DFT results

KNbO3 [Pm-3m], (001) plane strained biaxially by -1% by HSE06@PBE → theoretical band gap 3.44 eV